DFT results

Crystal; Space group; Method; Volume [Å^3/atom]
rhombohedral SnSr4S5; No. 166; HSE06; 27.1